Computed values

formula; case; theory; remark; atom-projected weight of C at the conduction band edge EC [%]; minority-spin CBM minus majority-spin CBM [eV]
GaAlAs2 (space group P-4m2) with 12.5% of the Al atoms replaced by C (1.4×10²¹ cm⁻³); ordered alloy, periodically repeated neutral dopants, lattice constants fixed at the undoped r2SCAN values, no SOC; TASK on r²SCAN geometries; not checked against measurements; 2.9; 0.050
c-BN:C (F-43m) with C_B on 1.56% of B sites, 1.3×10²¹ cm⁻³; periodic impurity array (q = 0), undoped r2SCAN latt. params., site sym. 3m, w/o SOC; TASK on r²SCAN geometries; not checked against measurements; 5.1; -0.154
AlP (F-43m) with C replacing 1.56% of the Al atoms (3.8×10²⁰ cm⁻³); periodic charge-neutral doping, pristine r2SCAN lattice constants, SOC not included; r²SCAN; not checked against measurements; 1.7; 0.014